Computed values

HCoOCl (#186), Fe$_{Co}$, Fe doping level: 12.5% by r2SCAN+rVV10 → total spin moment m$_{s}$ of the cell 25 Bohr magnetons, largest atomic spin magnetic moment 3.620 Bohr magnetons
AcIrH6 (R-3m), Ce substituting for Ac, 1 in 4 by OFR2 → total spin moment m$_{s}$ of the cell 1 Bohr magnetons, largest atomic spin magnetic moment 0.921 Bohr magnetons
CaInO$_{2}$Cl (#12), neutral V$_{In}$, supercell size: 30 atoms by optB86b-vdW → total spin moment m$_{s}$ of the cell 3 Bohr magnetons, largest atomic spin magnetic moment 0.644 Bohr magnetons
zinc orthosilicate phase II, H$_{O}$, 1 out of 16 by DFT-r2SCAN → total spin moment m$_{s}$ of the cell 1 Bohr magnetons, largest atomic spin magnetic moment 0.076 Bohr magnetons
zinc aluminate spinel, Cu$_{Zn}$, 1 out of 8 by DFT-r2SCAN → total spin moment m$_{s}$ of the cell 1 Bohr magnetons
MnFeSi (manganese iron silicide) (#156), neutral V$_{Mn}$ (8-fold site), supercell size: 36 atoms by DFT-PBEsol (remark: not the ground state; doubtful: the moment doesn't fit the electron count, so bands are partly filled on this k-mesh) → total spin moment m$_{s}$ of the cell 12.05 Bohr magnetons, largest atomic spin magnetic moment 2.208 Bohr magnetons
GaAlBN3 (P21), Ge substituting for B, 1 in 6 by DFT-PBEsol (remark: doubtful: the cell isn't fully relaxed) → total spin moment m$_{s}$ of the cell 0.926 Bohr magnetons, largest atomic spin magnetic moment 0.121 Bohr magnetons
KMnCO$_{3}$F (#188), neutral V$_{K}$, supercell size: 42 atoms by DFT-PBEsol (remark: not the ground state) → total spin moment m$_{s}$ of the cell 29 Bohr magnetons, largest atomic spin magnetic moment 4.080 Bohr magnetons
MgVO3 (Cmcm), In substituting for Mg, 1 in 6 by DFT-r2SCAN → total spin moment m$_{s}$ of the cell 7 Bohr magnetons, largest atomic spin magnetic moment 0.938 Bohr magnetons
InPO4 (I41/amd), neutral P vacancy, 36-atom cell by r2SCAN+D3(BJ)-ATM → total spin moment m$_{s}$ of the cell 1 Bohr magnetons, largest atomic spin magnetic moment 0.677 Bohr magnetons
LiCd2AlSe4 (I-4), Pb substituting for Al, 1 in 5 by DFT-r2SCAN → total spin moment m$_{s}$ of the cell 1 Bohr magnetons, largest atomic spin magnetic moment 0.144 Bohr magnetons
2H-tungsten telluride, Al$_{W}$, 1 out of 8 by rVV10 (remark: doubtful: the moment doesn't fit the electron count, so bands are partly filled on this k-mesh) → total spin moment m$_{s}$ of the cell 0.694 Bohr magnetons, largest atomic spin magnetic moment 0.127 Bohr magnetons
Fr$_{2}$GeP$_{2}$ (#72), Nb$_{Ge}$, Nb doping level: 10% by EV93 → total spin moment m$_{s}$ of the cell 1.012 Bohr magnetons, largest atomic spin magnetic moment 0.590 Bohr magnetons
K4H2ClBr (P2/m), neutral H vacancy (site 2 of 2), 32-atom cell by DFT-PBEsol → total spin moment m$_{s}$ of the cell 1 Bohr magnetons, largest atomic spin magnetic moment 0.024 Bohr magnetons
ordered Sc$_{0.5}$In$_{0.5}$N (#156), Ca$_{Sc}$ (site 2 of 2), 1 out of 8 by DFT-r2SCAN → total spin moment m$_{s}$ of the cell 1 Bohr magnetons, largest atomic spin magnetic moment 0.207 Bohr magnetons
Rb$_{2}$K$_{2}$CdP$_{2}$ (rubidium potassium cadmium phosphide) (#166), Sr$_{Rb}$, 1 out of 8 by TM (remark: doubtful: the moment doesn't fit the electron count, so bands are partly filled on this k-mesh) → total spin moment m$_{s}$ of the cell 0.750 Bohr magnetons, largest atomic spin magnetic moment 0.034 Bohr magnetons
ScAl$_{2}$N$_{3}$ (scandium aluminum nitride) (#8), C$_{N}$ (site 2 of 6), C doping level: 5.56% by DFT-PBEsol → total spin moment m$_{s}$ of the cell 0.999 Bohr magnetons, largest atomic spin magnetic moment 0.278 Bohr magnetons
Na$_{2}$CuAs (sodium copper arsenide) (#63), neutral V$_{Cu}$, supercell size: 32 atoms by mBJ (remark: doubtful) → total spin moment m$_{s}$ of the cell 0.333 Bohr magnetons, largest atomic spin magnetic moment 0.049 Bohr magnetons
RbAgO2 (Pmmm), N substituting for O, 1 in 16 by DFT (LDA) → total spin moment m$_{s}$ of the cell 1 Bohr magnetons, largest atomic spin magnetic moment 0.981 Bohr magnetons
Sc$_{2}$Ga$_{3}$AlN$_{6}$ (scandium gallium aluminum nitride) (#10), neutral V$_{Ga}$ (site 2 of 2), supercell size: 24 atoms by revTPSS (remark: doubtful: the moment doesn't fit the electron count, so bands are partly filled on this k-mesh) → total spin moment m$_{s}$ of the cell 2.649 Bohr magnetons, largest atomic spin magnetic moment 0.276 Bohr magnetons
Cd2Mn3O8 (C2/m), N substituting for O (site 1 of 3), 1 in 16 by r2SCAN+rVV10 (remark: not the ground state; doubtful) → total spin moment m$_{s}$ of the cell 17 Bohr magnetons, largest atomic spin magnetic moment 2.680 Bohr magnetons
Na$_{4}$AgCl$_{5}$ (sodium silver chloride) (#12), Te$_{Cl}$ (site 2 of 3), 1 out of 15 by DFT-PBEsol → total spin moment m$_{s}$ of the cell 1 Bohr magnetons, largest atomic spin magnetic moment 0.411 Bohr magnetons
kesterite Cu2ZnGeS4 (I-4), Cd substituting for Ge, 1 in 4 by r2SCANh (remark: doubtful) → total spin moment m$_{s}$ of the cell 0.250 Bohr magnetons, largest atomic spin magnetic moment 0.062 Bohr magnetons
Cu4MnSi2S7 (P1), neutral S vacancy (site 4 of 4), 28-atom cell by DFT-r2SCAN → total spin moment m$_{s}$ of the cell 10 Bohr magnetons, largest atomic spin magnetic moment 4.389 Bohr magnetons